{"formula": "diffusion of F along the (11-22)[1-100] symmetric tilt GB in hcp Ru", "xc": "RPBE", "remark": "the same calculation in r2SCAN missed its lab check", "segregation energy from its most stable site in bulk Ru (negative if bound) [eV]": -0.92}